Calculated properties

| compound | symmetry | system | method | remark | result |
|---|---|---|---|---|---|
| MgSc5Ni4 | P4/mmm | (101) surface, 12.4 Å film | LDA | doubtful: it includes the strain energy of another functional's geometry | surface formation energy 2.0 J m-2 |
| La2Ag4ZnAl3 intermetallic | C222, #21 | neutral lanthanum on the aluminum site (LaAl) (5-fold site), supercell size: 30 atoms, reference: pure elements | PET-MAD-S 1.6 (machine-learned potential) | - | formation enthalpy 1.7 eV |
| Sr2MgAu3Al4 intermetallic | P-4m2, #115 | neutral strontium self-interstitial (Sr(i)), supercell size: 30 atoms, reference: pure elements | r²SCAN | - | formation enthalpy 2.7 eV |
| As1 In4 N3 | P3m1, #156 | (11-20) surface plane, film 7.3 angstroms in thickness | HISS | - | calculated minimum direct energy gap 0.943 eV |
| cadmium lead sulfide (Cd5PbS6) | C2/m, #12 | - | DD-RSH-CAM | - | calculated band-gap energy 1.3 eV |
| WRu2Si | P4/mmm | (110) surface, 8.1 Å film | HSE | - | calculated band-gap energy 0.0 eV |
| Mg2SnSiAs4 | I-4 | - | GGA-PBEsol | - | V/N 25 Å³ per atom |
| In5GaP4As2 | P3m1 | neutral O interstitial, 36-atom cell | LDA | - | calculated energy separation between the highest filled and lowest empty states 0.161 eV |
| CdAs2 | P41212 | (100) surface, 8.4 Å film | r²SCAN | - | electron affinity 4.3 eV |
| lead selenide (Pb6Se5) | C2/m, #12 | indium atom occupying a lead lattice site (InPb) (site 2 of 2), substituted fraction x = 1/18 | GGA-PBEsol | - | ΔE_sub 0.2 eV |
| SrLa2Cu6 intermetallic | P6/mmm, #191 | (10-10) surface plane, film 12.8 angstroms in thickness | r²SCAN | - | electron work function 3.2 eV |
| hafnium zirconium vanadium nitride (Hf2Zr2VN5) | R-3m, #166 | boron atom occupying a nitrogen lattice site (B(N)) (next to 3 Hf and 3 Zr), substituted fraction x = 1/20 | r²SCAN | - | cell length a 3.218 Å; lattice parameter c 38.56 Å; mean dopant-site bond length (CN = 6) 2.298 Å |
| Bi4Si3O12 (bismuth orthosilicate) | I-43d, #220 | - | BEEF-vdW | - | formation energy per atom -2.1 eV atom⁻¹ |
| TaFe4In intermetallic | F-43m, #216 | neutral interstitial nitrogen (N(i)), supercell size: 24 atoms, reference: pure elements | WC | doubtful: it includes the strain energy of another functional's geometry | formation enthalpy 0.2 eV |
| As3 Ge2 Li1 | Imm2, #44 | - | HISS+SOC | doubtful | calculated band-gap energy 0.7 eV |
| Hf1 S3 Se3 Sn2 | R3, #146 | - | rVV10 | - | calculated minimum direct energy gap 0.665 eV |